With PBEsol+DMFT, we obtain for tetragonal ZnCo₄ [I4/m, no. 87] (at 8 GPa) a calculated band gap of 0.0 eV.
With PBEsol+DMFT, we obtain for HfMoGaC [P-3m1] a largest lasting moment of a d shell in the paramagnet of 0.094 μB, a largest instantaneous moment of a d shell of 1.746 μB and a mass enhancement of the quasiparticles of 1.060.